Computed values

Within PET-OMat-S (machine-learned potential), AlGa2BN4 [No. 160] is found to have an atomic volume of 10 Å^3/atom.